Simulation summary

GGA-PBEsol run on Rb2PdBr2ClI (space group Amm2, #38) (remark: doubtful) finished: hole conductivity effective mass (directional harmonic mean) = 2.326 m0
GGA-PBEsol run on La2Pd6Zn (space group P-3m1, #164) finished: K0 = 123 GPa
GGA-PBEsol run on VRuFePt (space group Pmmm), neutral V-on-Fe antisite, 32-atom cell, from the pure elements (remark: doubtful) finished: ΔEf = -0.33 eV
r2SCAN-L run on SrPb3Ti2O8 (space group Amm2, #38) finished: hole conductivity effective mass (directional harmonic mean) = 0.473 m0
LDA run on NbV4W5 (110) (space group P4/mmm, #123), 8.7 Å thick film finished: density of states within about 0.2 eV of the Fermi energy = 0.901 states/eV per atom
SevenNet-l3i5 (machine-learned potential) run on Ti3CoSi2 (space group Pnnm, #58) finished: average volume per atom = 14.3 Å^3/atom
GGA-PBEsol run on Na2InBiI6 (space group R3, #146), As dopant on a Bi site (AsBi), 1/4 substitution finished: energy of substitution = 1.19 eV
HSE run on LiCaCoH6, (110)-oriented slab, film thickness ~9 Å finished: calculated minimum direct band gap = 4.360 eV
GGA-PBEsol run on InAl2P2As (010) (space group Cm, #8), 4.0 Å thick film finished: ionisation energy = 5.72 eV
GGA-PBEsol run on yttrium fluoroselenide (space group P4/nmm, #129) finished: CBM effective mass = 0.38 m0
BLYP run on D03 Fe3Ga, Os dopant on a Fe site (OsFe) (next to 8 Fe), 1/24 substitution (remark: doubtful: it includes the strain energy of another functional's geometry) finished: energy of substitution = 0.93 eV
GGA-PBEsol run on Ag5CuAu (space group P2/m, #10) finished: density of states within about 0.4 eV of the Fermi energy = 0.264 states/eV per atom, energy relative to the composition-weighted average of Ag5Cu2 and Ag5Au2 in their R-3m forms = -21.63 meV per atom
GGA-PBEsol run on HfRhCoIn (space group I-4m2, #119), Fe dopant on a Rh site (FeRh), 1/8 substitution (remark: doubtful) finished: energy of substitution = 1.17 eV
rev-vdW-DF2 run on ordered MoS0.5Se1.25Te0.25 (space group Pm, #6), Nb dopant on a Mo site (NbMo) (next to 2 S, 3 Se and 1 Te), 1/16 substitution (remark: doubtful: it includes the strain energy of another functional's geometry) finished: energy of substitution = -0.79 eV
LDA run on Ru2CuAl3 (010) (space group Cmmm, #65), 18.7 Å thick film finished: density of states within about 0.2 eV of the Fermi energy = 0.361 states/eV per atom
AM05 run on NiAgF2 (11-20) (space group R-3m, #166), 4.4 Å thick film finished: largest local spin magnetic moment μ_spin = 1.615 μ_B
PBEsol+DMFT run on RhNi4 (110) (space group I4/m, #87), 11.9 Å thick film finished: highest long-lived on-site d-electron moment in the paramagnetic (PM) phase = 0.653 μ_B, largest unscreened (instantaneous) d-shell local moment = 1.236 μ_B, quasiparticle mass renormalization = 2.122
GGA-PBEsol run on ordered Cs0.5Li2.5Bi (space group P3m1, #156) finished: enthalpy of formation = -0.49 eV per atom
HISS run on RhSbS3 (space group P21/m, #11) finished: calculated minimum direct band gap = 1.422 eV
MACE-MPA-0 (machine-learned potential) run on Y3ScIn4 (space group P4/mmm) finished: frequency of the lowest Γ-point optical mode (negative values denote imaginary frequencies) = 49.16 cm-1
HSE run on ordered Sn0.5Ge1.5C (space group P3m1, #156) (remark: doubtful: it includes the strain energy of another functional's geometry) finished: enthalpy of formation = 0.68 eV per atom
r²SCAN run on USiSe (space group I4/mmm), (100) surface, 3.9 Å film finished: E_vac − EF = 4.90 eV
DSH run on Mg3Nb2O8 (space group C2/m, #12), S dopant on an O site (SO) (next to 1 Nb), 1/16 substitution finished: calculated largest energy gap near the Fermi level = 4.910 eV, calculated energy of the lowest unoccupied state relative to the highest occupied state = 4.910 eV
HSE run on CuCd2InS4 (100) (space group I-42m, #121), 14.1 Å thick film finished: calculated band gap = 1.75 eV